{"formula": "ilmenite-type magnesium metatitanate", "case": "bismuth at the magnesium position (Bi_Mg), 1 out of 8", "xc": "PBEsol", "substitution energy [eV]": 5.73}
{"formula": "TiVInC", "sg": "P6₃mc", "case": "(112̄0) face, 6.1 Å thin film", "xc": "r²SCAN", "mean distance to the nearest neighbour [Å]": 2.187, "distance between the film's outermost nuclei [Å]": 4.673, "shortest distance between two atoms [Å]": 1.888}
{"formula": "Cd₂Zn₄STe₄Se", "sg": "Cm", "xc": "Stillinger-Weber (force field)", "transverse speed of sound in a polycrystal [km/s]": 2.180, "elastic Debye temperature [K]": 240.0}
{"formula": "Ge₃Sb₂SeTe₅", "sg": "P1", "case": "tin at the germanium position (Sn_Ge) (site 2 of 3), 1 out of 9", "xc": "LDA", "remark": "doubtful: it includes the strain energy of another functional's geometry", "substitution energy [eV]": -0.31}
{"formula": "Ni12P5", "sg": "P-1", "case": "neutral P vacancy (10-fold site), 34-atom cell, P-rich", "xc": "BEEF-vdW", "remark": "doubtful: it includes the strain energy of another functional's geometry", "formation energy [eV]": 1.86}
{"formula": "HfTa₄VC₄", "sg": "P2/m", "case": "neutral tantalum vacancy (Vac_Ta) (site 1 of 2), cell size N_atoms = 30", "xc": "PBEsol", "remark": "doubtful: it relaxed to a cell whose proportions differ from the given one's by over 8%", "density of states within about 0.4 eV of the Fermi level [states/eV per atom]": 0.386}
{"formula": "CaY₂AlO", "sg": "P4/mmm", "case": "neutral yttrium on the aluminum site (Y_Al), cell size N_atoms = 30", "xc": "optPBE-vdW", "density of states within about 0.4 eV of the Fermi level [states/eV per atom]": 0.675}
{"formula": "Au₂CuZn₄", "sg": "R3̄m", "case": "(0001) face, 20.4 Å thin film", "xc": "WC", "remark": "doubtful: it includes the strain energy of another functional's geometry", "surface energy [J/m²]": 0.90}
{"formula": "Pt3Si", "sg": "Pnma", "xc": "PET-OMAD-S (machine-learned potential)", "formation energy [eV per atom]": -0.54, "observed": "Pt3Si (phase not stated): formation enthalpy -211 kJ/mol (298 K)"}
{"formula": "Pb₆S₅Te", "sg": "C2/m", "xc": "MACE-MPA-0 (machine-learned potential)", "lowest optical phonon at the zone centre (negative if imaginary) [cm⁻¹]": -45.26}
{"formula": "MgNiIn", "sg": "Pnma", "case": "(100) face, 8.5 Å thin film", "xc": "HSE06", "remark": "doubtful: it includes the strain energy of another functional's geometry", "surface energy [J/m²]": 1.15}
{"formula": "orthorhombic copper germanate", "case": "boron at the germanium position (B_Ge), 1 out of 8", "xc": "r2SCAN+D3(BJ)", "remark": "not the ground state", "net spin moment of the cell [μB]": 7, "largest spin moment on one atom [μB]": 0.661}
{"formula": "Rh₇Al", "sg": "Fm3̄m", "case": "gold at the rhodium position (Au_Rh) (next to 2 Al and 10 Rh), 1 out of 28", "xc": "OFR2", "remark": "doubtful: it includes the strain energy of another functional's geometry", "substitution energy [eV]": 0.59}
{"formula": "Zr6NO2", "sg": "Pnnm", "case": "(001) surface, 19.4 Å film", "xc": "MACE-MPA-0 (machine-learned potential)", "surface energy [J/m²]": 1.53}
{"formula": "Mn2FeAl3", "sg": "P4/mmm", "case": "(110) surface, 4.0 Å film", "xc": "PBEsol", "surface energy [J/m²]": 2.09}
{"formula": "ZrAu₃", "sg": "Pmmn", "case": "(100) face, 9.6 Å thin film", "xc": "r²SCAN", "density of states within about 0.2 eV of the Fermi level [states/eV per atom]": 0.623}
{"formula": "Pt₂AuZn", "sg": "P4/mmm", "xc": "PBEsol", "computed band gap [eV]": 0.00}
{"formula": "Ba6Ni2S3O5", "sg": "C2", "xc": "r²SCAN", "magnetic moment [μB per atom]": 0.25}
{"formula": "La₂Cu₃Al", "sg": "P6₃/mmc", "case": "(101̄0) face, 9.6 Å thin film", "xc": "r2SCAN+SOC", "density of states within about 0.2 eV of the Fermi level [states/eV per atom]": 0.634}
{"formula": "Mg₈PSe₇", "sg": "Imma", "case": "middle pair", "xc": "SCAN+rVV10", "remark": "doubtful: it includes the strain energy of another functional's geometry", "interaction energy of the pair (negative for attraction) [eV]": -0.040}
{"formula": "Zr₅Mo", "sg": "P4/mmm", "case": "(110) face, 9.3 Å thin film", "xc": "r²SCAN", "surface energy [J/m²]": 1.58}
{"formula": "Mg₃La₄", "sg": "Cmmm", "case": "neutral magnesium vacancy (V_Mg) (site 1 of 2), in the magnesium-rich limit, using a cell of 28 atoms", "xc": "HSE06", "remark": "doubtful: it includes the strain energy of another functional's geometry", "formation energy [eV]": 0.84}
{"formula": "RbNiC₂N₂Br", "sg": "I4/mmm", "case": "neutral rubidium vacancy (V_Rb), vs. pure elements, 28 atoms/cell", "xc": "r2SCAN+rVV10", "formation energy [eV]": 4.25}
{"formula": "NbCu₂", "sg": "P6/mmm", "case": "(112̄0) face, 10.6 Å thin film", "xc": "optB86b-vdW", "density of states within about 0.2 eV of the Fermi level [states/eV per atom]": 0.780}
{"formula": "Ag₄In₄Te₃Se₅", "sg": "P1", "xc": "r²SCAN", "electron effective mass [electron masses]": 0.07}
{"formula": "YNbAsO", "sg": "P4/nmm", "case": "(100) face, 7.9 Å thin film", "xc": "r²SCAN", "mean distance to the nearest neighbour [Å]": 2.378, "distance between the film's outermost nuclei [Å]": 6.176, "shortest distance between two atoms [Å]": 2.126}
{"formula": "GeAs₂Te₄", "sg": "R3̄m", "case": "bismuth at the arsenic position (Bi_As), 12.5% Bi substitution", "xc": "r2SCAN+rVV10", "lattice constant a [Å]": 4.117, "lattice constant c [Å]": 40.66, "mean distance from the doped site to its 6 nearest neighbours [Å]": 3.080, "change in volume per atom [%]": 2.511}
{"formula": "TaMo7N8", "sg": "Cm", "case": "neutral Mo vacancy (site 4 of 5), 32-atom cell, from the pure elements", "xc": "PBEsol", "formation energy [eV]": 1.51}
{"formula": "LaZnAl", "sg": "Pnma", "case": "(010) face, 9.3 Å thin film", "xc": "HSE06", "computed band gap [eV]": 0.00}
{"formula": "SrGaSi", "sg": "P6̄m2", "case": "(112̄0) face, 4.2 Å thin film", "xc": "r2SCAN+rVV10", "remark": "doubtful", "density of states within about 0.2 eV of the Fermi level [states/eV per atom]": 0.857}
{"formula": "GeSc2Te4", "sg": "I-4m2", "case": "(100) surface, 8.7 Å film", "xc": "HSE06", "computed smallest direct gap [eV]": 0.975}
{"formula": "Sc₆Al₂CO", "sg": "Fm3̄m", "xc": "SG4", "density of states within about 0.4 eV of the Fermi level [states/eV per atom]": 0.457}